Relaxed structures from a DFT study of the reaction SiH2Cl2* → SiH2Cl* + Cl* on Si-terminated TaSi2(10-12) precovered with 7.9 CH3O per nm²

They can include metastable forms and reference structures, such as a clean host or a free molecule. Learned potentials proposed many of the starting structures, and made any amorphous part.

A slab (C12H36O12Si60Ta27), relaxed in rev-vdW-DF2 with the first 45 atoms held:
147
Lattice="14.3049 0 0 -4.6427 10.6756 0 0 0 25" pbc="T T F"
Si 10.787 1.638 6
Si 6.519 2.264 6.038
Si -0.298 5.197 6
Si 9.74 5.822 6.038
Si 2.923 8.755 6
Si -1.344 9.381 6.038
Si 13.721 0.529 6.488
Si 2.636 4.087 6.488
Si 5.857 7.646 6.488
Ta 8.317 0.564 6.88
Si 4.068 1.101 6.86
Ta 11.538 4.123 6.88
Si 7.289 4.66 6.86
Ta 0.454 7.681 6.88
Si 10.509 8.218 6.86
Ta 0.257 3.004 7.31
Ta 3.478 6.563 7.31
Ta 6.698 10.121 7.31
Ta 1.67 0.107 7.74
Ta 4.891 3.665 7.74
Ta 8.112 7.224 7.74
Si 9.069 3.049 7.759
Si -2.015 6.607 7.759
Si 1.205 10.166 7.759
Si 12.182 1.921 8.132
Si 1.098 5.48 8.132
Si 4.319 9.038 8.132
Si 6.761 2.045 8.581
Si 2.493 2.671 8.62
Si 9.981 5.604 8.581
Si 5.714 6.229 8.62
Si -1.103 9.162 8.581
Si 8.935 9.788 8.62
Si 9.695 0.936 9.069
Si -1.389 4.494 9.069
Si 1.831 8.053 9.069
Si 0.042 1.508 9.442
Si 3.263 5.067 9.442
Si 6.483 8.625 9.442
Ta 4.291 0.971 9.461
Ta 7.512 4.53 9.461
Ta 10.733 8.088 9.461
Ta 10.536 3.411 9.891
Ta -0.548 6.97 9.891
Ta 2.672 10.528 9.891
Si 5.036 3.464 10.306
Ta 0.851 4.035 10.288
Si 8.272 7.016 10.345
Ta 4.081 7.633 10.269
Si -2.832 10.559 10.308
Ta 11.959 0.566 10.367
Si 8.13 2.33 10.663
Si 11.386 5.855 10.721
Si 0.321 9.438 10.704
Si 2.729 2.48 11.208
Si 12.78 3.115 11.18
Si 9.163 9.585 11.16
Si 4.959 10.192 11.158
Si 5.957 6.07 11.286
Si 1.696 6.654 11.26
Si -2.128 8.468 11.641
Si 5.653 1.41 11.697
Si 8.888 4.949 11.736
Ta 0.296 1.394 11.984
Si 10.229 1.873 12.012
Ta 3.513 4.991 12.054
Ta 6.75 8.526 12.066
Si 2.524 9.001 12.149
Si -0.789 5.498 12.154
Ta 3.323 0.253 12.355
Ta 6.5 3.813 12.387
Ta 9.819 7.403 12.385
Ta 7.901 0.821 12.783
Si 4.418 7.463 12.836
Si 1.183 4.249 12.854
Ta 11.109 4.361 12.912
Ta 0.073 7.98 12.878
Si 12.242 1.813 13.18
Si 4.102 2.671 13.237
Si -3.638 9.816 13.162
Si 8.738 3.093 13.441
Si 0.911 10.339 13.464
O 0.72 2.766 13.668
Si -2.389 6.878 13.72
Si 5.015 9.772 13.719
Si 8.256 10.128 13.681
Si 7.62 6.776 13.841
O 6.779 5.207 14.118
Si 2.826 5.923 14.49
O 1.512 7.113 14.549
O 9.688 3.929 14.629
O 6.608 0.333 14.68
O 11.927 5.43 14.748
O -1.317 7.826 14.709
C 0.769 2.317 15.036
H -0.323 5.233 15.147
H -0.095 1.66 15.204
H 1.696 1.741 15.179
O 8.62 10.124 15.334
C 6.528 4.692 15.434
O 4.114 6.601 15.368
O 5.182 9.552 15.393
H 5.484 1.899 15.488
H 5.499 4.309 15.453
O 7.745 7.226 15.457
H 7.225 3.866 15.647
C -1.301 5.046 15.616
H -1.318 9.683 15.642
H 0.737 3.184 15.7
O 2.174 4.926 15.714
H 0.688 8.615 15.713
C 6.168 1.096 15.807
H 3.336 3.189 15.83
H -1.405 3.975 15.838
H 9.744 6.683 15.76
C 1.487 7.874 15.777
H -2.831 8.75 15.818
C -1.733 8.674 15.797
H 9.035 0.747 15.879
H 10.743 2.657 15.907
H 2.441 8.405 15.903
C 10.018 3.485 15.953
H 11.801 0.677 16.177
H 6.655 5.492 16.17
H 7.049 1.533 16.296
C 8.861 7.049 16.313
C 4.56 10.424 16.321
C 7.834 10.518 16.439
H 5.645 0.43 16.515
H 9.105 3.146 16.465
C 2.944 4.003 16.47
H 10.448 4.335 16.497
H -1.369 5.631 16.549
H 1.302 7.203 16.631
H 3.585 10.024 16.645
H -1.366 8.246 16.745
C 4.278 6.86 16.759
H 9.115 8.015 16.778
H 7.229 9.672 16.801
H 4.612 7.898 16.877
H 3.794 4.485 16.975
H 8.614 6.322 17.111
H 13.157 0.182 17.241
H 2.295 3.558 17.241
H 5.065 6.208 17.169
H 5.207 10.526 17.208
H 3.354 6.692 17.334
